| Formula | Case | Method | Remark | Hf 4f7/2 core-level shift with respect to the substrate line [eV] |
|---|---|---|---|---|
| bare monoclinic HfO2(001) | surface Hf atom (bonded to 5 O, and to O of the adsorbate; 0.9 Å below the adsorbate-free surface's top heavy atom; one of 2 alike) beside reacted EtOH (split into C2H5O (on Hf) and H (on O)), coverage 0.95 per nm² | PBEsol ΔSCF on r²SCAN+rVV10 geometries | its lab check passed, but had no case like this; the surface is metastable, as it has a lower form; other products may be lower; less sure for a transition metal in a compound | 0.05 |